chlorinated α-Al2O3(0001), with 5.1 terminal Cl and 5.1 bridging OH per nm², recoil ejection of Cl from the surface, outermost Cl coordinated to 1 Al of the surface, one run after a 6.463 eV kick straight out along the normal, lateral cell area 1.37 nm², 0 K by r2SCAN molecular dynamics => normal component of the Cl kinetic energy after 8.8 fs 5.35 eV, normal component of the Cl kinetic energy after 19.3 fs 3.72 eV, normal component of the Cl kinetic energy after 31.3 fs 2.44 eV, normal component of the Cl kinetic energy after 47.8 fs 1.45 eV, normal component of the Cl kinetic energy after 67.3 fs 0.96 eV